Q: What does r²SCAN give for Ca5Ir9Si4 [R-3m]?
A: The crystal density is 11.15 g/cc, the E$_{hull}$ (compound itself excluded from the hull) is 44 meV/atom, the atomisation energy per atom is 5.95 eV atom⁻¹ and the DOS at the Fermi level is 0.36 per eV per atom.

Task: estimate the r²SCAN result for Nd$_4$Cu$_3$MoO$_{12}$ [Pmn2$_1$, no. 31].
Answer: crystal density 6.15 g/cc and E$_{hull}$ (compound itself excluded from the hull) 39 meV/atom